Computed values

optB86b-vdW gives BaSrPtBr [No. 11] a mean density of states in a window of roughly ±0.2 eV centred on E_F of 0.389 states/eV per atom.
MS1 gives LuCoBN [No. 129] a mean density of states in a window of roughly ±0.2 eV centred on E_F of 0.198 states/eV per atom.
HSE12 gives Cd3Pt4Hg [I4/mmm] (on the lattice of Cd3Pt4Zn) a mean density of states in a window of roughly ±0.2 eV centred on E_F of 0.162 states/eV per atom.
vdW-DF-cx predicts that BaVNiP2 [I-4m2] (-0.8% biaxial strain in the (110) plane) has a mean density of states in a window of roughly ±0.2 eV centred on E_F of 0.477 states/eV per atom, a near-E_F spin polarization of 45.40 % and a largest on-site spin moment of 0.803 Bohr magnetons.